DFT (r2SCAN) predicts that an O atom (bonded to 1 In and 3 Ga; 3.86 Å from the defect) at interstitial H (charge -1; as H on metal; nearest metals Zn at 1.7 Å, Ga at 1.9 Å, Ga at 2.5 Å, Ga at 2.8 Å and Zn at 3.1 Å) in amorphous In-Ga-Zn-O (In:Ga:Zn = 1:2:1) (remark: such values missed their lab check; a learned potential made the glass; usually not the lowest form at this charge; includes a lasting rearrangement of the glass) has a ¹⁷O quadrupolar coupling constant C_Q of 2.85 MHz and an EFG tensor asymmetry of 0.86. LAK on r²SCAN geometries gives an O atom (bonded to 3 In and 1 Zn at 2.04 to 2.33 Å) in amorphous In-Ga-Zn-O (In:Ga:Zn = 2:1:2) (quenched structure 4, no defects) (remark: such values missed their lab check; a learned potential made the glass) a ¹⁷O quadrupolar coupling constant C_Q of 3.21 MHz. DFT (r2SCAN) gives an O atom (bonded to 1 In and 2 Ga; 3.89 Å from the defect) at an O vacancy holding two H (charge +2; as one H on metal and a hydroxyl; the missing O was bonded to 3 In and 1 Zn; nearest metals Zn at 1.8 Å, In at 2.1 Å, In at 2.4 Å, In at 2.4 Å and Ga at 3.8 Å) in amorphous In-Ga-Zn oxide (In:Ga:Zn = 2:1:1) (remark: such values missed their lab check; a learned potential made the glass) a ¹⁷O quadrupolar coupling constant C_Q of 5.76 MHz and an EFG tensor asymmetry of 0.26. LAK on r²SCAN geometries predicts that an O atom (bonded to 2 In and 1 Ga; 3.91 Å from the defect) at interstitial H (charge +1; as a hydroxyl; nearest metals Ga at 2.3 Å, Ga at 2.5 Å, Ga at 2.6 Å, In at 2.7 Å and In at 3.5 Å) in amorphous In-Ga-Zn oxide (In:Ga:Zn = 2:2:1) (remark: such values missed their lab check; a learned potential made the glass; includes a lasting rearrangement of the glass) has a ¹⁷O quadrupolar coupling constant C_Q of 5.09 MHz.